HfZrCN (R3m), V$_\text{Zr}^{0}$, 28-atom simulation cell, with respect to the elemental phases
functional: DFT-PBE
remark: doubtful: it includes the strain energy of another functional's geometry
formation energy: 5.19 eV

SnSi5 (P21/m), neutral Si vacancy (site 3 of 5), 24-atom cell, Sn-rich
functional: PET-OMAD-S (machine-learned potential)
formation energy: 2.05 eV

tetragonal zirconium(II) hydride, V$_\text{Zr}^{0}$, 24-atom cell, H-rich growth conditions
functional: PET-OMAD-S (machine-learned potential)
remark: doubtful: the cell, or its vacuum, may be too small for this result
formation energy: 0.76 eV

Mo$_4$SSe$_3$Te$_4$ (Pm), V$_\text{Se}^{0}$ (site 3 of 3), 24-atom simulation cell, with respect to the elemental phases
functional: r2SCAN+rVV10
formation energy: 3.42 eV

Th-Ni compound Th$_2$Ni$_{17}$ (P6$_3$/mmc), Ni$_\text{Th}^{0}$ (18-fold site), 38-atom cell, Th-rich growth conditions
functional: PET-OMat-S (machine-learned potential)
formation energy: 5.27 eV

GeBi$_2$Te$_4$ (R$\bar{3}$m), V$_\text{Bi}^{0}$, 28-atom simulation cell, with respect to the elemental phases
functional: rev-vdW-DF2
formation energy: 2.18 eV

Zn$_3$Ta$_2$O$_8$ (zinc tantalum oxide) (C2/c), Ta$_\text{Zn}^{0}$ (site 1 of 2), 26-atom simulation cell, with respect to the elemental phases
functional: MACE-MPA-0 (machine-learned potential)
formation energy: 1.18 eV

In$_2$AlP$_2$As (P$\bar{3}$m1), P$_\text{As}^{0}$, 24-atom simulation cell, with respect to the elemental phases
functional: DFT (LDA)
formation energy: 0.06 eV

Hf$_2$Zr$_3$CN$_4$ (Cm), V$_\text{N}^{0}$ (site 2 of 4), 30-atom simulation cell, with respect to the elemental phases
functional: DFT-r2SCAN
formation energy: 3.69 eV

Li2HfWO6 (R3), neutral Hf vacancy, 40-atom cell, from the pure elements
functional: DFT-PBE
formation energy: 15.80 eV

WTaN2 (P-6m2), neutral N vacancy, 36-atom cell, from the pure elements
functional: DFT-r2SCAN
formation energy: 1.45 eV

wurtzite aluminum monophosphide (P6$_3$mc), F$_\text{i}^{0}$, 36-atom cell, P-rich growth conditions
functional: SevenNet-l3i5 (machine-learned potential)
formation energy: -2.70 eV